Task: estimate the r2SCAN result for the (As_N–Cd_Ga) defect complex in wurtzite GaN [P63mc] (in its lowest form at each charge) (remark: not checked against measurements).
Answer: minimum eigenvalue of the elastic dipole tensor P(q = +1), electron chemical potential at the VBM (positive for a defect that expands the host) 16.0 eV, middle principal elastic dipole moment at charge +1, Fermi level at VBM (sign convention: positive expands the crystal) 35.9 eV and P1 in the +1 charge state for EF = Ev (elastic dipole principal values ordered P1 ≥ P2 ≥ P3, positive for dilatation of the crystal) 35.9 eV

Task: estimate the r2SCAN result for a Zn atom (neighbours O at 1.90, 1.97, 2.01 and 2.15 Å; nearest metal Zn at 2.70 Å; 2.72 Å from the defect) at an O vacancy (charge +2; the missing O was bonded to 4 Zn; nearest metals Zn at 1.7 Å, Zn at 2.4 Å, Zn at 2.7 Å, Zn at 2.9 Å and In at 3.1 Å) in amorphous In-Zn oxide (In:Zn = 1:5) (remark: such values missed their lab check; a learned potential made the glass; includes a lasting rearrangement of the glass).
Answer: ⁶⁷Zn quadrupole coupling constant (C_Q) -25.3 MHz and quadrupole asymmetry parameter η 0.70

Task: estimate the TASK on r2SCAN geometries result for BP (F-43m) with Sn on 1.56% of the B sites (6.7×10²⁰ cm⁻³) (periodic array of neutral dopants, at the undoped r2SCAN lattice, no spin-orbit coupling) (remark: the same calculation in HSE06 missed its lab check).
Answer: calculated band-gap change ΔEg for jellium electron doping of the pure host to the same carrier concentration -0.010 eV, electron optical effective mass (undoped host, same electron concentration, jellium background) 0.352 mₑ and unscreened Drude plasma energy with the dopants replaced by jellium at the same free-electron density 1.62 eV

Q: What does r2SCAN with half a core hole give for an O atom (neighbours Zn at 1.94 Å (which has 4 O), Ga at 1.95 Å (5 O), Zn at 2.00 Å (5 O), Zn at 2.06 Å (5 O)) in amorphous Ga-Zn oxide (Ga:Zn = 1:2) (defect-free, quenched sample 3, 1 eV broadening, energy scale calibrated to ZnO's measured peak) (remark: not checked against measurements; a learned potential made the glass)?
A: The σ_peak (O K-edge absorption, 1st of 2 peaks) is 1.25 Mb and the O K-edge XANES peak height (absolute cross section, 2nd of 2 peaks) is 0.90 Mb.

Task: estimate the r2SCAN+rVV10 result for one Sc atom on a free-standing 1H-MoTe2 monolayer with a top-bottom Te vacancy pair at the closest possible separation (remark: this method missed its lab check; at its deepest site the atom has taken the place of one Mo, which it pushed off).
Answer: Eb at the lowest-energy site, relative to the free atom (positive = bound) 4.88 eV, energy relative to bulk Sc at its deepest site -0.68 eV and energy at the most stable site relative to an adatom on the pristine sheet -3.02 eV

Q: What does rev-vdW-DF2 give for the reaction Al(N(CH3)2)3* → Al(N(CH3)2)2* + N(CH3)2* on Al/Sc-terminated Al3Sc(111) precovered with 3.4 N(CH3)2 per nm² (2.03 nm² cell) (remark: this method missed its lab check on clean surfaces' barriers; the layer rearranges into a higher form than its reference, and a lower one may exist)?
A: The forward activation barrier from the adsorbed reactant is 0.55 eV.

Task: estimate the RPBE result for a single Sb atom adsorbed at the B step edge (triangular microfacet) of Pt(111) (remark: the same calculation in r2SCAN+rVV10 missed its lab check on barriers).
Answer: terrace migration energy for hopping, upper terrace 0.292 eV

Q: What does PBEsol on HSE06 geometries give for Cl on O's site next to Ta on Zr's site in monoclinic ZrO2 [P21/c] (charge 0, spin 1, on the O site with 3 Zr at a mean 2.09 Å, about C1 symmetry, nucleus: Ta with 6 O at 2.10 to 2.22 Å and 1 Cl at 2.36 Å, part of the defect and with the most spin)?
A: The ∫(ρ↑ − ρ↓) dV over the atom's Voronoi cell is 0.969 electrons.

Task: estimate the result of a mean-field microkinetic model on RPBE//rev-vdW-DF2 (worse than guessing on published processes) for thermal ALD of Ru on Ru(0001) from [RuCl2(CO)3]2, then AlH3(N(CH3)3) (doses: 10 Pa for 2 s then 100 Pa for 10 s, with 5 s purges) (remark: this model missed its lab check; the model has no sink for the precursor's carbon, so any that stays limits growth; some by-products' volatility is assumed; saturation is unsure, as dense layers rebuild the surface; unlimited, CVD-like growth from an endless supply of gas, off the film's composition, with solid C favoured; the co-reactant alone keeps depositing its own metal).
Answer: net Ru GPC at 300 °C 38 atoms/nm² and net Ru GPC at 400 °C 39 atoms/nm²

Q: What does PBEsol on r2SCAN geometries give for one impact of a neutral 25 eV Ar atom on hydroxylated monoclinic-HfO2(001) slab with 7.6 nm⁻² bridging OH (incident along the normal, aimed at a point 0.1 Å from the highest Hf atom, on a line that passes 1.83 Å from O at the top and 1.78 Å from O 0.3 Å below the top, slab at 0 K, at the moment of the greatest force on the projectile) (remark: not checked against measurements; one trajectory, not a mean)?
A: The relative potential energy (reference: substrate at rest, projectile far from the surface) is 18.73 eV.

Q: What does LAK on r2SCAN geometries give for an O atom (bonded to 1 In and 2 Ga; 3.76 Å from the defect) at an O vacancy holding one H (charge +1; as H on metal; the missing O was bonded to 1 In and 2 Ga; nearest metals Ga at 2.1 Å, In at 2.5 Å, Ga at 2.6 Å, Ga at 3.2 Å and Ga at 3.4 Å) in amorphous In-Ga-Zn-O (In:Ga:Zn = 1:4:1) (remark: such values missed their lab check; a learned potential made the glass)?
A: The ¹⁷O quadrupole coupling constant (C_Q) is 4.87 MHz.

Q: What does r2SCAN give for the F-decorated O vacancy close to the interface of GeO2 on Ge(001) (0.4 Å into the amorphous GeO2 from interface 1) (remark: one site in one model; not checked against measurements)?
A: The passivation reaction energy referenced to molecular F2 (EF at Ge mid-gap, negative = exothermic) is -3.56 eV and the energy of passivation by HF with elimination of 1/2 H2 (EF midway between the Ge VBM and CBM, negative if exothermic) is -0.74 eV.